| Formula | Case | Functional | Remark | Isotropic ²⁹Si hyperfine coupling a [MHz] | Axial ²⁹Si hyperfine coupling b (A∥ = a + 2b) [MHz] |
|---|---|---|---|---|---|
| c-Si | Fe–H defect pair (Feᵢ–Hᵢ), charge +2, spin 3/2, about Cs symmetry, nucleus: Si with 4 Si at 2.34 to 2.36 Å, 4.54 Å from the atom with the most spin | DFT-HSE06 | the isotropic part lacks core polarization | -2.57 | -0.58 |